Calculated properties

compound  space group  method  states at the Fermi level [per eV per atom]
Ti<sub>3</sub>VIr<sub>6</sub>  P2<sub>1</sub>/m  r²SCAN  0.57
La3Nb2N6  I4/mmm  r²SCAN  0.17
Hf4CuZn3  P4/mmm  r²SCAN  0.62
ScIr<sub>2</sub>Ga<sub>2</sub>  P4/mbm  r²SCAN  0.40
La2Rh6GeB  Pmmn  r²SCAN  0.54
TaNbC  Pnma  r²SCAN  0.19
Ba2ErCu4O8  Cmmm  r²SCAN  0.15
Ca2LaS3  Immm  r²SCAN  0.32
BaPdPt<sub>2</sub>Si<sub>2</sub>  P-3m1  r²SCAN  0.46
Bi<sub>3</sub>MnSe<sub>6</sub>  P2<sub>1</sub>/m  r2SCAN+rVV10  0.33
TiCrSi<sub>2</sub>  Pbam  r²SCAN  0.53
Ti<sub>2</sub>FeCo  P4/mmm  r²SCAN  0.44
Fe2Pt8Cu  C2/m  r²SCAN  0.70
W<sub>2</sub>IrB<sub>2</sub>  Immm  r²SCAN  0.36
CoRuAl2  P4/mmm  r²SCAN  0.48
BaCa<sub>2</sub>La  R3m  r²SCAN  0.45